First-principles data

An In atom (with a share of the trapped electrons; neighbours O at 2.14, 2.20, 2.20 and 2.47 Å; nearest metal Ga at 2.60 Å; 1.71 Å from the defect) at an O vacancy (charge 0; the missing O was bonded to 1 In and 2 Ga; nearest metals Ga at 1.5 Å, In at 1.7 Å, Ga at 2.5 Å, Zn at 3.3 Å and In at 3.4 Å) in InGaZnO4 (amorphous, low density, 5.53 g/cm³) was studied in r2SCAN ΔSCF (remark: not checked against measurements; a learned potential made the glass), where its core-level In 3d binding-energy shift (relative to its element's mean in the defect-free film) equals -0.28 eV.